Calculations on ordered Sc0.375Ga0.625N [No. 119] with DD-RSH-CAM yield an E_onset (α = 10 μm⁻¹) of 4.708 eV, a power reflection coefficient at 589 nm of 16.66 %, a refractive index at 589 nm of 2.379, an extinction coefficient κ (λ = 589 nm) of 0.000, a refractive index at 193 nm of 3.172 and an extinction coefficient κ (λ = 193 nm) of 1.707.
With SCAN0, we obtain for BeCu2SnS4 [No. 5] an E_onset (α = 10 μm⁻¹) of 3.189 eV, a power reflection coefficient at 589 nm of 21.28 %, a refractive index at 589 nm of 2.713, an extinction coefficient κ (λ = 589 nm) of 0.000, a refractive index at 193 nm of 2.994 and an extinction coefficient κ (λ = 193 nm) of 1.094.
Calculations on RhPSe [No. 198] with HSE06 yield an E_onset (α = 10 μm⁻¹) of 2.429 eV, a power reflection coefficient at 589 nm of 39.99 %, a refractive index at 589 nm of 4.441, an extinction coefficient κ (λ = 589 nm) of 0.010, a refractive index at 193 nm of 2.118 and an extinction coefficient κ (λ = 193 nm) of 2.172.
With PBEsol, we obtain for Cu2ZnZrSe4 [I-42m] an E_onset (α = 10 μm⁻¹) of 1.737 eV, a power reflection coefficient at 589 nm of 43.46 %, a refractive index at 589 nm of 4.255, an extinction coefficient κ (λ = 589 nm) of 1.578, a refractive index at 193 nm of 1.971 and an extinction coefficient κ (λ = 193 nm) of 1.667.
Calculations on CaSnGeP2 [No. 160] with HSE03 yield an E_onset (α = 10 μm⁻¹) of 1.025 eV, a power reflection coefficient at 589 nm of 44.44 %, an extinction coefficient κ (λ = 589 nm) of 1.699, a refractive index at 193 nm of 0.620 and an extinction coefficient κ (λ = 193 nm) of 2.340.
With HSE06, we obtain for Li3VS3Se [No. 160] an E_onset (α = 10 μm⁻¹) of 3.229 eV, a power reflection coefficient at 589 nm of 13.75 %, a refractive index at 589 nm of 2.179, an extinction coefficient κ (λ = 589 nm) of 0.000, a refractive index at 193 nm of 1.767 and an extinction coefficient κ (λ = 193 nm) of 1.641.
With r2SCAN, we obtain for Te2SeSO8 [Cm] an E_onset (α = 10 μm⁻¹) of 3.665 eV, a power reflection coefficient at 589 nm of 14.27 %, a refractive index at 589 nm of 2.214, an extinction coefficient κ (λ = 589 nm) of 0.000, a refractive index at 193 nm of 1.828 and an extinction coefficient κ (λ = 193 nm) of 1.000.
Calculations on ordered CuInSe0.25S1.75 [No. 44] with r2SCAN yield an E_onset (α = 10 μm⁻¹) of 1.849 eV, a power reflection coefficient at 589 nm of 25.93 %, a refractive index at 589 nm of 2.908, an extinction coefficient κ (λ = 589 nm) of 0.658, a refractive index at 193 nm of 1.956 and an extinction coefficient κ (λ = 193 nm) of 1.949.
Calculations on Ga2Al3InN6 [No. 1] with PBEsol yield an E_onset (α = 10 μm⁻¹) of 3.615 eV, a power reflection coefficient at 589 nm of 19.66 %, a refractive index at 589 nm of 2.593, an extinction coefficient κ (λ = 589 nm) of 0.010, a refractive index at 193 nm of 2.711 and an extinction coefficient κ (λ = 193 nm) of 1.527.
With r2SCAN, we obtain for ordered Li2Si0.5Ge0.5S3 [No. 8] an E_onset (α = 10 μm⁻¹) of 4.145 eV, a power reflection coefficient at 589 nm of 15.85 %, a refractive index at 589 nm of 2.322, an extinction coefficient κ (λ = 589 nm) of 0.036, a refractive index at 193 nm of 2.393 and an extinction coefficient κ (λ = 193 nm) of 1.368.
With r2SCAN, we obtain for FrAg3S2 [No. 164] an E_onset (α = 10 μm⁻¹) of 2.844 eV, a power reflection coefficient at 589 nm of 17.34 %, a refractive index at 589 nm of 2.427, an extinction coefficient κ (λ = 589 nm) of 0.000, a refractive index at 193 nm of 1.296 and an extinction coefficient κ (λ = 193 nm) of 0.924.
With TASK, we obtain for Ba3SiS3O2 [No. 35] an E_onset (α = 10 μm⁻¹) of 4.931 eV, a power reflection coefficient at 589 nm of 9.862 %, a refractive index at 589 nm of 1.916, an extinction coefficient κ (λ = 589 nm) of 0.000, a refractive index at 193 nm of 2.290 and an extinction coefficient κ (λ = 193 nm) of 0.557.
With PBEsol, we obtain for Lu4Te3S4 [No. 12] an E_onset (α = 10 μm⁻¹) of 1.450 eV, a power reflection coefficient at 589 nm of 34.88 %, a refractive index at 589 nm of 3.603, an extinction coefficient κ (λ = 589 nm) of 0.972, a refractive index at 193 nm of 1.921 and an extinction coefficient κ (λ = 193 nm) of 2.003.
With r2SCAN, we obtain for B2CSe [No. 122] an E_onset (α = 10 μm⁻¹) of 4.187 eV, a power reflection coefficient at 589 nm of 25.19 %, a refractive index at 589 nm of 3.015, an extinction coefficient κ (λ = 589 nm) of 0.005, a refractive index at 193 nm of 3.569 and an extinction coefficient κ (λ = 193 nm) of 2.623.
Calculations on CdAl4Sb3AsSe [No. 6] with r2SCAN yield an E_onset (α = 10 μm⁻¹) of 2.587 eV, a power reflection coefficient at 589 nm of 31.43 %, a refractive index at 589 nm of 3.546, an extinction coefficient κ (λ = 589 nm) of 0.141, a refractive index at 193 nm of 1.158 and an extinction coefficient κ (λ = 193 nm) of 2.379.
Calculations on YScGa6Al4N12 [No. 5] with r2SCAN yield an E_onset (α = 10 μm⁻¹) of 4.122 eV, a power reflection coefficient at 589 nm of 16.99 %, a refractive index at 589 nm of 2.402, an extinction coefficient κ (λ = 589 nm) of 0.000, a refractive index at 193 nm of 2.751 and an extinction coefficient κ (λ = 193 nm) of 1.611.
With PBEsol, we obtain for YLuTa2O8 [No. 82] an E_onset (α = 10 μm⁻¹) of 4.700 eV, a power reflection coefficient at 589 nm of 16.00 %, a refractive index at 589 nm of 2.333, an extinction coefficient κ (λ = 589 nm) of 0.000, a refractive index at 193 nm of 2.656 and an extinction coefficient κ (λ = 193 nm) of 0.844.
Calculations on beta-cristobalite SiO2 [I-42d] with RS-DDH yield an E_onset (α = 10 μm⁻¹) of 11.96 eV, a power reflection coefficient at 589 nm of 2.557 %, a refractive index at 589 nm of 1.381, an extinction coefficient κ (λ = 589 nm) of 0.000, a refractive index at 193 nm of 1.426 and an extinction coefficient κ (λ = 193 nm) of 0.000. Measurements on SiO2 (amorphous) find a refractive index of 1.46 (infrared).
With PBEsol, we obtain for ordered BaN3Br0.5Cl0.5 [No. 6] an E_onset (α = 10 μm⁻¹) of 4.412 eV, a power reflection coefficient at 589 nm of 13.12 %, a refractive index at 589 nm of 2.136, an extinction coefficient κ (λ = 589 nm) of 0.000, a refractive index at 193 nm of 1.873 and an extinction coefficient κ (λ = 193 nm) of 0.650.
With TPSS, we obtain for monoclinic Ga2S3 [Cc] an E_onset (α = 10 μm⁻¹) of 3.339 eV, a power reflection coefficient at 589 nm of 21.73 %, a refractive index at 589 nm of 2.746, an extinction coefficient κ (λ = 589 nm) of 0.030, a refractive index at 193 nm of 2.360 and an extinction coefficient κ (λ = 193 nm) of 1.906.
Calculations on Au2CuAgS8 [No. 3] with r2SCAN yield an E_onset (α = 10 μm⁻¹) of 0.891 eV, a power reflection coefficient at 589 nm of 36.33 %, an extinction coefficient κ (λ = 589 nm) of 1.893, a refractive index at 193 nm of 2.093 and an extinction coefficient κ (λ = 193 nm) of 1.467.
With r2SCAN+rVV10, we obtain for ordered SrTe1.5Se1.5 [No. 8] an E_onset (α = 10 μm⁻¹) of 1.669 eV, a power reflection coefficient at 589 nm of 45.95 %, a refractive index at 589 nm of 4.601, an extinction coefficient κ (λ = 589 nm) of 1.637, a refractive index at 193 nm of 1.518 and an extinction coefficient κ (λ = 193 nm) of 1.745.
With HSE06, we obtain for ZrFe2Sn [No. 225] an E_onset (α = 10 μm⁻¹) of 2.440 eV, a refractive index at 589 nm of 4.948, a refractive index at 193 nm of 1.755 and an extinction coefficient κ (λ = 193 nm) of 2.355.
With HSE06, we obtain for InAgGa2S4 [No. 87] an E_onset (α = 10 μm⁻¹) of 1.833 eV, a power reflection coefficient at 589 nm of 26.00 % and a refractive index at 193 nm of 2.108.